DFT results

Within PBEsol ΔSCF on r2SCAN+rVV10 geometries, a C atom (bonded to 3 H and O; one of 4 alike) of intact adsorbed Hf(OMe)4 on OH-terminated amorphous HfO₂ (6.7 OH nm⁻²) (adsorbed at a surface density of 0.84 × 10¹⁴ per cm²) (remark: not checked against measurements; one small patch, and a learned potential made the glass) is found to have a C 1s BE shift referenced to C with 3 H and one O as bonded neighbours in Hf(OMe)4 vapour of -1.37 eV.